Simulation summary

Task: estimate the MS2 result for Pb2FeNbO6 in Fm-3m, No. 225 (remark: not the ground state).
Answer: electronic density of states near the Fermi level (within about 0.2 eV) 0.390 states/eV per atom, DOS spin polarization near E_F -100 % and maximum atom-resolved spin moment 0.857 μB
When PbFe0.5Nb0.5O3 (alloy, rhombohedral perovskite, R3) is measured, the ordered moment is 0.8 μB (polycrystal, for Fe, 77 K, neutron diffraction).

Task: estimate the r2SCAN result for IrRu5 in Cmmm, No. 65 (-2% equibiaxial strain in (001)).
Answer: electronic density of states near the Fermi level (within about 0.2 eV) 0.946 states/eV per atom, strain energy per atom 21.53 meV atom⁻¹ and average in-plane normal stress (+ tensile, − compressive) -12.43 GPa

Q: What does r2SCAN give for VAu in P4/mmm, No. 123 (uniaxial [001] strain of +3%) (remark: doubtful)?
A: The electronic density of states near the Fermi level (within about 0.2 eV) is 1.107 states/eV per atom and the uniaxial stress (tension positive) is 2.996 GPa.

Task: estimate the PBEsol result for RbCu4Bi3 in P4/mmm, No. 123 (remark: doubtful).
Answer: electronic density of states near the Fermi level (within about 0.2 eV) 0.274 states/eV per atom

Task: estimate the r2SCAN result for Cu5Ge in R32, No. 155 (uniaxial strain ∥ [11-20]: +1.5%, transverse dimensions constant).
Answer: electronic density of states near the Fermi level (within about 0.2 eV) 0.280 states/eV per atom, strain energy per atom 1.794 meV atom⁻¹ and uniaxial stress (tension positive) 3.063 GPa

Q: What does PBEsol give for LaZnGa3 in I-4m2, No. 119 (shear strain of +1.8% between the [100] and [001] directions)?
A: The electronic density of states near the Fermi level (within about 0.2 eV) is 0.271 states/eV per atom, the strain energy per atom is -0.038 meV atom⁻¹ and the shear stress is 0.291 GPa.

Task: estimate the LDA result for MoRuCo in P6_3/mmc, No. 194 (constrained to the TaRuCo lattice) (remark: doubtful: the average over energy may be far from the value at the Fermi level itself, and can even change the other way).
Answer: electronic density of states near the Fermi level (within about 0.2 eV) 0.696 states/eV per atom

Q: What does LDA give for Sr2IrRhZn4 in Amm2, No. 38 (shear strain of +2.25% between the [001] and [100] directions)?
A: The electronic density of states near the Fermi level (within about 0.2 eV) is 0.498 states/eV per atom.

Task: estimate the LDA result for Ca2PdAu3In2 in P3m1, No. 156.
Answer: electronic density of states near the Fermi level (within about 0.2 eV) 0.462 states/eV per atom

Task: estimate the r2SCAN+rVV10 result for IrPtAg3Al5 in P4mm, No. 99.
Answer: electronic density of states near the Fermi level (within about 0.2 eV) 0.275 states/eV per atom

Q: What does BEEF-vdW give for MnTa2Se4 in C2/m, No. 12?
A: The electronic density of states near the Fermi level (within about 0.2 eV) is 0.409 states/eV per atom, the DOS spin polarization near E_F is 6.77 % and the maximum atom-resolved spin moment is 4.003 μB.

Task: estimate the SCAN result for Sn2Zr2O in P4/mmm, No. 123.
Answer: electronic density of states near the Fermi level (within about 0.2 eV) 0.657 states/eV per atom

Task: estimate the HSE06 result for LuPt5As in P4/mmm, No. 123.
Answer: electronic density of states near the Fermi level (within about 0.2 eV) 0.145 states/eV per atom

Q: What does r2SCAN give for CoRuP2 in P21/m?
A: The electronic density of states near the Fermi level (within about 0.2 eV) is 0.300 states/eV per atom.

Task: estimate the AM05 result for Nb4InGaC2 in P-6m2, No. 187.
Answer: electronic density of states near the Fermi level (within about 0.2 eV) 0.443 states/eV per atom

Q: What does WC give for Mn2Co5Pt in P4mm?
A: The electronic density of states near the Fermi level (within about 0.2 eV) is 1.008 states/eV per atom, the DOS spin polarization near E_F is -24.26 % and the maximum atom-resolved spin moment is 3.398 μB.